DFT results

Formula & Symmetry & System & Functional & Result & experiment \\
\hline
AlAg2Sr & Pnma, orthorhombic & - & r2SCAN meta-GGA & shear modulus μ 22.5 GPa; Young's modulus (Y) 59 GPa & - \\
Zr4MnBi2 & I4/mcm & u: 5.3, double counting: fixed, bands: pbesol, kelvin: 600 & PBEsol+DMFT at 600 K with U = 5.3 eV and a fixed double counting, paramagnetic & PM-state E_gap (DMFT) 0.0 eV; DFT+DMFT mass enhancement factor 1.27; γ_DMFT per f.u. 26.5 mJ/(mol K²); maximum single-axis long-lived local moment of the paramagnetic phase from DMFT 0.73 μ_B; largest DMFT instantaneous local moment m_inst along the spin quantisation axis 2.20 μ_B & - \\
Y3InN4 & P3m1 & - & r2SCAN meta-GGA & largest atomic magnetic moment 0.25 μ_B; saturation magnetization 0.01 T; modulus of the electron spin polarization P(EF) 58 %; FM stabilisation energy against the most favourable competing order 5 meV per magnetic atom & - \\
Al3CuMn2 & C2/m, monoclinic & double counting: fixed, bands: pbesol, kelvin: 600 & PBEsol+DMFT at 600 K with a fixed double counting & magnetic-ion character at the poorer band edge in DMFT, set to 0 if gapless or if a wide band determines the gap 0.00 % & - \\
MnLiO2 & I-42d, tetragonal & - & HSE06 hybrid DFT & calculated direct gap Eg^dir 2.54 eV; density 3.87 g/cc; energy above the convex hull of competing phases 210 meV/atom & MnLiO2 (orthorhombic, Pmmn): density 4.2 g/cm³ \\
ordered ThTe0.5S0.5 & P6_3/mmc, hexagonal & - & r2SCAN+rVV10 & incompressibility 97 GPa & - \\
B2O3 & Cc, monoclinic & - & r2SCAN0 & calculated energy band gap 11.27 eV & B2O3 (phase not stated): band gap 9.0 eV \\
Co2Sb2O5 & Pmn21 & - & r2SCAN+U+rVV10 & calculated direct gap Eg^dir 1.21 eV & - \\
ZrSeS & P21/m & - & r2SCAN+rVV10 & cell volume per atom 24.4 Å3/atom & - \\
ScAg3Sb2 & P4/nmm & - & r2SCAN+rVV10 & ΔEf -0.34 eV per atom & - \\
IrCo2Mn & P4/mmm, tetragonal & - & r2SCAN meta-GGA & ΔEf -0.16 eV per atom & - \\
AlCrV & P3m1, trigonal & (10-12) face & r2SCAN meta-GGA & surface formation energy 2.28 J/m2 & - \\